Computed values

Q: What does DFT-PBEsol give for a (010)-oriented CoN3Ra surface (space group C2/m) (6.7 Å thick film)?
A: The surface energy is 0.45 J/m2.

Q: What does HSE12s give for a (10-10)-oriented Ti5V7 surface (space group P-3m1) (8.6 Å thick film) (remark: doubtful: it includes the strain energy of another functional's geometry)?
A: The surface energy is 1.85 J/m2.

Q: What does DFT-PBEsol give for a (010)-oriented GeNi2SiTi2 surface (space group Pmc21) (14.0 Å thick film)?
A: The surface energy is 2.58 J/m2.

Q: What does hybrid DFT (HSE06) give for the (001) surface of Ca2MgO3 (space group Immm) (4.9 Å film)?
A: The surface energy is 1.65 J/m2.

Q: What does DFT (LDA) give for a (0001)-oriented Mo2Ta2W3 surface (space group R-3m) (12.9 Å thick film) (remark: doubtful: it includes the strain energy of another functional's geometry)?
A: The surface energy is 4.37 J/m2.

Q: What does hybrid DFT (HSE06) give for a (100)-oriented Ba2Se4Ti surface (space group I4/mmm) (7.4 Å thick film) (remark: doubtful: it includes the strain energy of another functional's geometry)?
A: The surface energy is 0.45 J/m2.

Q: What does PET-OMAD-S (machine-learned potential) give for a (010)-oriented Ga4ScZr surface (space group Imm2) (9.8 Å thick film)?
A: The surface energy is 1.54 J/m2.

Task: estimate the hybrid DFT (HSE06) result for the (001) surface of ZrNiSi (space group P4/nmm) (12.7 Å film) (remark: doubtful: it includes the strain energy of another functional's geometry).
Answer: surface energy 1.73 J/m2

Q: What does DFT-PBEsol give for a (010)-oriented CoMnS3 surface (space group P21/m) (11.4 Å thick film) (remark: doubtful)?
A: The surface energy is 0.81 J/m2.

Task: estimate the DFT-PBEsol result for a (10-10)-oriented AsFe3 surface (space group P63/mmc) (4.3 Å thick film).
Answer: surface energy 1.16 J/m2

Task: estimate the PET-MAD-S 1.6 (machine-learned potential) result for a (001)-oriented La5Mg6Sr surface (space group Immm) (8.4 Å thick film).
Answer: surface energy 0.82 J/m2

Q: What does DFT-PBEsol give for a (101)-oriented Au4NiY5 surface (space group P4/mmm) (10.3 Å thick film)?
A: The surface energy is 1.32 J/m2.

Q: What does DFT (LDA) give for the (010) surface of CaMgCu (space group P21/c) (8.5 Å film) (remark: doubtful: it includes the strain energy of another functional's geometry)?
A: The surface energy is 0.82 J/m2.

Q: What does BLYP give for a (001)-oriented CuSeTe surface (space group P213) (12.6 Å thick film) (remark: doubtful: it includes the strain energy of another functional's geometry)?
A: The surface energy is -0.08 J/m2.

Q: What does DFT (r2SCAN) give for a (001)-oriented MgPdY surface (space group Pnma) (8.6 Å thick film)?
A: The surface energy is 1.21 J/m2.

Q: What does r2SCAN+rVV10 give for a (001)-oriented Al2NiSc surface (space group Cmcm) (16.6 Å thick film)?
A: The surface energy is 2.26 J/m2.

Q: What does DFT-PBEsol give for the (110) surface of Pt8Pd (space group I4/mmm) (5.9 Å film)?
A: The surface energy is 2.25 J/m2.

Task: estimate the PET-OMat-S (machine-learned potential) result for a (11-20)-oriented HgS3TeZn3 surface (space group P3m1) (8.0 Å thick film).
Answer: surface energy 0.14 J/m2

Task: estimate the DFT-PBEsol result for a (10-11)-oriented Mo4Ta3 surface (space group R-3m) (11.4 Å thick film).
Answer: surface energy 3.48 J/m2

Q: What does DFT (r2SCAN) give for a (10-10)-oriented In2Rh surface (space group P-62m) (19.2 Å thick film)?
A: The surface energy is 1.02 J/m2.

Task: estimate the r2SCAN+SOC result for the (10-10) surface of YScN2 (space group R-3m) (5.7 Å film) (remark: doubtful: it includes the strain energy of another functional's geometry).
Answer: surface energy 2.84 J/m2

Task: estimate the HISS result for a (10-10)-oriented IrMg3Pt2Y3 surface (space group P-62m) (12.6 Å thick film) (remark: doubtful: it includes the strain energy of another functional's geometry).
Answer: surface energy 1.21 J/m2

Task: estimate the DFT-PBEsol result for a (101)-oriented CaMnSb2 surface (space group P4/nmm) (11.9 Å thick film) (remark: not the ground state).
Answer: surface energy 0.68 J/m2

Q: What does DFT (r2SCAN) give for a (010)-oriented TiW surface (space group Cmme) (6.8 Å thick film)?
A: The surface energy is 2.70 J/m2.